Simulation summary

* clean GaAs(001)-β2(2×4), reaction Si2H6(g) → SiH3* + SiH3* (dissociative adsorption; SiH3 goes to the Ga atom and SiH3 to the As atom) at a threefold atom at the trench's edge and the dimer atom that it bears (bare Ga and bare As), 2.55 nm² cell: HSE06-D3(BJ)//r2SCAN+rVV10 (remark: r2SCAN+rVV10 missed its lab check on barriers) ΔE‡ (from the adsorbed state) 1.47 eV, ΔE‡ measured from the infinitely separated reactants 0.65 eV, backward reaction barrier 2.05 eV, energetic span δE, max(Ej − Ei) with state j after state i 1.47 eV
* monoclinic O2Zr (P2_1/c), Sr_Zr, net spin 1 μB at charge +1 and 0 μB at charge 0: HSE06 hybrid DFT (remark: the same atoms are lower as another defect; from an extrapolated curve; such values missed their lab check) reorganisation energy λ for q = +1, starting at the q = 0 equilibrium geometry 1.25 eV, HR factor, q = +1, starting at the q = 0 geometry 38
* α-Al2O3(0001) with mixed termination after chlorination, 5.1 terminal Cl and 5.1 bridging OH per square nanometre, surface Al atom (bonded to 3 O, and to N of the adsorbate; 2.2 Å below the adsorbate-free surface's top heavy atom) beside the adsorbed product of the step O-H* + Zr(NMe2)4 → O-Zr(NMe2)3* + HNMe2, coverage 0.73 per nm²: HSE06 ΔSCF on r2SCAN+rVV10 geometries (remark: its lab check passed, but had no case like this; its calibration, in a metal, may not carry over; the product may have lower forms) binding energy Eb of the aluminum 2p3/2 level with respect to the vacuum level of the surface without adsorbates (calibrated to one measured line) 81.05 eV
* amorphous gallium-zinc oxide (2:1 Ga:Zn), O atom (bonded to 2 Ga and 2 Zn; to 2 Ga and 1 Zn without the defect; 3.26 Å from the defect) at interstitial H (charge +1; as a hydroxyl; nearest metals Ga at 2.3 Å, Zn at 2.6 Å, Zn at 2.6 Å, Ga at 3.0 Å and Zn at 3.3 Å): LAK on r2SCAN geometries (remark: such values missed their lab check; a learned potential made the glass) ¹⁷O quadrupolar coupling constant C_Q -2.87 MHz
* Si-O bond breaking by HF2⁻(aq) in SiO2 modeled as a Si(OH)2F-OSiH3 cluster, 2 further explicit waters, etchant at 1 mol/L, associative path: PBE0-D3(BJ)/SMD//B3LYP-D4 (remark: this method missed its lab check) Gibbs free energy of the reactant complex relative to the separated reactants at 25 °C 1.8 kJ mol⁻¹, first transition-state free energy referenced to the reactants at infinite separation (silicon–fluorine bond formation, 25 °C) 26.5 kJ mol⁻¹, Gibbs free energy of the first intermediate (adduct) relative to the separated reactants at 25 °C 11.9 kJ mol⁻¹, ΔG(separated reactants → adduct Int2) at 25 °C 31.0 kJ mol⁻¹, relative free energy of the product complex (PC) at 25 °C, with the sum of the isolated reactants set to zero 0.3 kJ mol⁻¹
* hexagonal GaN, Sc_Ga–Ca_Ga, charge 0, spin 1/2, about C1 symmetry, nucleus: Ga with 4 N at 1.92 to 1.96 Å, 1.96 Å from the atom with the most spin, the higher in isotropic coupling's size of 2 such: HSE06 hybrid DFT (remark: the isotropic part lacks core polarization) smallest-magnitude principal value of the ⁶⁹Ga hyperfine tensor -93.4 MHz, middle principal value of A(⁶⁹Ga) by magnitude -96.2 MHz, ⁶⁹Ga A-tensor eigenvalue of largest magnitude -98.3 MHz
* the reactant complex of the gas-phase protolysis VCl4 + N2H4 → V(NH2NH)Cl3 + HCl, doublet: PW6B95-D3(BJ)//ωB97X-D3(BJ) (remark: not checked against measurements) enthalpy change from the free reactants at 298 K -81.1 kJ mol⁻¹
* aqueous cleavage of the Ge-O bond of Ge(GeH3)3-OGeH3 (a cluster model of germanium's native oxide) by H2O2 (keeping its O-O bond), 3 further explicit waters, etchant at 1 mol/L, direct path with no adduct: PBE0-D3(BJ)/SMD//B3LYP-D4 (remark: this method missed its lab check; no saddle was found, so a constrained structure stands in for it) Gibbs energy of the transition state relative to the separated reactants (Ge-O forms and Ge-O breaks, 25 °C) 109.0 kJ/mol
* amorphous mixed oxide of indium, gallium and zinc in the atomic proportions 2:1:1, In atom (neighbours O at 2.14, 2.15, 2.26 and 2.32 Å; H at 1.73 Å; nearest metal Zn at 3.08 Å; 1.73 Å from the defect) at an O vacancy with one H 2.9 Å away (charge -1; as H on metal; the missing O was bonded to 2 In, 1 Ga and 1 Zn; the metals nearest to the vacant site are Ga at 1.6 Å, In at 1.9 Å, Zn at 2.3 Å, In at 2.3 Å and Zn at 3.0 Å): LAK on r2SCAN geometries (remark: such values missed their lab check, which had only other elements; a learned potential made the glass; it may ionize in a larger cell; metals trap two of the electrons, and in HSE06 such forms are almost never as stable as charge +1) nuclear quadrupole interaction constant C_Q(¹¹⁵In) -415 MHz, quadrupole asymmetry parameter η 0.19
* antipolar Pbca phase of HfO2 with Al substituted on 12.5% of the cation sites and 3.12% of the O sites vacant for charge compensation, clamped to the polar phase's (111) plane at +2% biaxial strain, in its own lowest orientation, one quasi-random Hf28Al4O62 cell: DFT (PBEsol) (remark: not checked against measurements; the monoclinic phase is strongly distorted) energy difference with respect to the film in the monoclinic phase 27.5 meV per formula unit
* atomic H adsorbed on Ir(111) precovered with 2.9 PF3 per nm², 1.03 nm² cell: optB88-vdW//rev-vdW-DF2 (remark: the same calculation in rev-vdW-DF2 missed its lab check on clean surfaces) ΔEf (vs. H2(g)) -0.45 eV, change in E_ads with respect to the pristine surface (positive = less strongly bound) 0.02 eV
* the reaction Mo((CH3)3CN)2Cl2* → Mo(CH3C(CH2)(CH3)N)((CH3)3CN)Cl2* + H* on Mo(110) precovered with 9.1 CO per nm², 1.75 nm² cell: rev-vdW-DF2 (remark: this method missed its lab check on clean surfaces' barriers; the surface itself rearranges; the layer rearranges into a higher form than its reference, and a lower one may exist) transition-state destabilization relative to the clean surface, both energies referenced to the gas (positive = less stable) 3.20 eV